First-principles data

1. tetragonal AuMnY₂C (space group No. 123), N at the C position, 1 of 6 replaced: PBEsol energy of substitution -2.45 eV
2. hexagonal ZnMgSr (space group No. 187), Al at the Zn position, 1 of 12 replaced: r2SCAN energy of substitution 0.07 eV
3. trigonal TiHf₃S₂Se₆ (space group No. 156), As at the Se position (site 4 of 6), 1 of 18 replaced: rVV10 energy of substitution 1.91 eV
4. Hf3Zr3In (space group P63/m), Ti substituting for Zr, 1 in 12: r2SCAN-L (remark: doubtful: it includes the strain energy of another functional's geometry) energy of substitution 0.26 eV
5. tetragonal Pd₂Mg₄Ca (space group No. 136), Sn at the Mg position, 1 of 16 replaced: HSE06 energy of substitution -0.63 eV
6. rhombohedral TaLaBa₂O₆ (space group No. 148), Se at the O position, 1 of 18 replaced: r2SCAN+D3(BJ)-ATM energy of substitution 3.51 eV
7. rhombohedral AgUBa₃S₆ (space group No. 167), Ta at the U position, 1 of 4 replaced: HSE06 energy of substitution 2.60 eV
8. tetragonal TiZr₂HfN₄ (space group No. 99), Nb at the Zr position (site 1 of 2), 1 of 8 replaced: SevenNet-0 (machine-learned potential) energy of substitution 1.18 eV
9. monoclinic Cd₄Mg₃S₆Se (space group No. 8), Bi at the S position (site 2 of 6), 1 of 12 replaced: BLYP (remark: doubtful: it includes the strain energy of another functional's geometry) energy of substitution 3.82 eV
10. monoclinic HgAgRbSe₂ (space group No. 12), Ni at the Ag position, 1 of 6 replaced: r2SCAN energy of substitution 0.56 eV
11. cubic Al₂Nb₃C (space group No. 213), Ni at the Al position, 1 of 8 replaced: SCAN (remark: doubtful: it includes the strain energy of another functional's geometry) energy of substitution -0.08 eV
12. orthorhombic Ti₃NbO₈ (space group No. 25), Cl at the O position (site 2 of 6), 1 of 16 replaced: LDA (remark: doubtful: it includes the strain energy of another functional's geometry) energy of substitution 2.60 eV
13. monoclinic MgCa₂Li₄Si₂N₆ (space group No. 12), Bi at the Si position, 1 of 4 replaced: vdW-DF-cx (remark: doubtful: it includes the strain energy of another functional's geometry) energy of substitution 7.52 eV
14. orthorhombic MgCa₂Se₃ (space group No. 71), P at the Se position (site 2 of 2), 1 of 15 replaced: PET-OMat-S+D3(BJ) (machine-learned potential) energy of substitution 2.46 eV
15. monoclinic Al₅GaAs₅Sb (space group No. 6), Se at the As position (site 5 of 5), 1 of 20 replaced: HSE06 (remark: doubtful: it includes the strain energy of another functional's geometry) energy of substitution 0.76 eV
16. hexagonal GaInSTe (space group No. 187), As at the Te position, 1 of 8 replaced: r2SCAN+D3(BJ)-ATM energy of substitution 0.75 eV